| formula | theory | remark | solute segregation energy from the preferred site in bulk tungsten (negative for binding) [eV] |
|---|---|---|---|
| nitrogen migration along a Σ5 [001](310) symmetric tilt grain boundary of bcc-W | RPBE | the same calculation in r2SCAN missed its lab check | -2.27 |